DFT results

Compound	Case	Functional	Remark	Reaction energy of the ligand uptake step [eV]
BaF2(111) surface	reaction Ba* + NH3(g) → Ba(NH3)* at a top Ba atom (originally bonded to 7 F), simulation cell with a 1.48 nm² cross-section parallel to the surface	HSE06-D3(BJ)//r2SCAN+rVV10	not checked against measurements	-0.49
ZrF4(100) in the β phase	reaction Zr(tfac)2* + F* + Htfac(g) → Zr(tfac)3* + HF(g) (tfac = trifluoroacetylacetonate) at a top Zr atom (originally bonded to 6 F), simulation cell with a 1.54 nm² cross-section parallel to the surface	r2SCAN+rVV10	not checked against measurements; a state may be metastable; crowded by its periodic images	0.02